First-principles data

At the MS0 level, Pt5FeZn4 (space group P4/mmm) shows a magnetic moment per atom of 0.37 Bohr magnetons per atom. At the DFT-LDA level, Ba₄TiRuO₈ (space group Cmmm) (-1.5% uniaxial strain parallel to [010]) shows a magnetic moment per atom of 0.14 Bohr magnetons per atom. At the DFT (PBEsol) level, SmAg₂Ge₂ (space group I4/mmm) (under biaxial strain of -1% in the (001) plane) shows a magnetic moment per atom of 1.14 Bohr magnetons per atom. At the vdW-DF2 level, Fe₇Pd₃ (space group P3m1) (with the lattice vectors of Fe₇Co₃) shows a magnetic moment per atom of 1.83 Bohr magnetons per atom. According to LDA (VWN), CrFePt6 (space group P4/mmm) (+1.6% biaxial strain in the (110) plane) has a magnetic moment per atom of 0.90 Bohr magnetons per atom. According to r²SCAN0, CuCoP₂O₇ (space group C2) (under an applied pressure of 8 GPa) (remark: doubtful) has a magnetic moment per atom of 0.36 Bohr magnetons per atom. At the HSE03 level, MnZnGa4O8 (space group F-43m) shows a magnetic moment per atom of 0.36 Bohr magnetons per atom. At the DFT (PBEsol) level, MoMn2B4 (space group Immm) shows a magnetic moment per atom of 0.48 Bohr magnetons per atom. According to TM, Mn₄RhPt (space group F4̄3m) (remark: not the ground state) has a magnetic moment per atom of 0.89 Bohr magnetons per atom. At the DFT-LDA level, 1T-VTe₂ (uniaxially strained by +1% along [0001], zero transverse strain) shows a magnetic moment per atom of 0.17 Bohr magnetons per atom. According to SCAN, Ni₂ZrSnO₆ (space group R3) (ferromagnetically ordered) has a magnetic moment per atom of 0.40 Bohr magnetons per atom. At the HSE06 hybrid DFT level, Sr2Cu2Cr2TeS5 (space group Pm) (on the lattice of Ba2Cu2Cr2TeS5) shows a magnetic moment per atom of 0.50 Bohr magnetons per atom. At the r2SCAN meta-GGA level, Ir₅Pt₃Ni₂ (space group Cm) (ordered Cm structure with 52% unlike-atom pairs) shows a magnetic moment per atom of 0.18 Bohr magnetons per atom. According to HSE06+D3(BJ), Ca₂MnO₃Br (space group P4/nmm) (remark: not the ground state) has a magnetic moment per atom of 0.57 Bohr magnetons per atom. According to DFT-LDA, Fe₂B (space group I4/mcm) has a magnetic moment per atom of 1.04 Bohr magnetons per atom. As measured, Fe2B (I4/mcm) has a saturation moment per atom of 1.27 μB (0 K, absolute saturation). According to DFT (PBEsol), Nb2Co3Zn2 (space group R-3m) (spins ferromagnetic) has a magnetic moment per atom of 0.11 Bohr magnetons per atom.